HISS gives Zn incorporated on the In sublattice in bixbyite In2O3 in #206 (In site type: 6 × O at mean 2.19 Å, spin polarization 1 μB at q = 0 and 0 μB at q = -1, metastable minimum used for q = 0) (remark: the same atoms are lower as another defect) a mass-weighted displacement ΔQ between charge states 0 and -1 of 3.39 amu^½ Å and a maximum displacement of any atom between the q = 0 and q = -1 geometries of 0.29 angstrom.